Simulation summary

| Crystal | Symmetry | Theory | Remark | Theoretical gap between filled and empty bands at the mesh's k-points, which can be wider than the band gap (0 if under 0.1 eV) [eV] |
|---|---|---|---|---|
| Nd2Fe15Ga2 | R-3m | PBE | 4f levels left out | 0.00 |
| Sr2Cr2O5 | #55 | PBE+U | - | 1.19 |